compound	symmetry	case	functional	remark	formation energy [eV]
CuIr₉V₂	P4/mmm	neutral missing Ir atom (Va_Ir) (site 4 of 4), 48-atom supercell, referenced to the pure elements	r²SCAN-L	doubtful: it includes the strain energy of another functional's geometry	1.86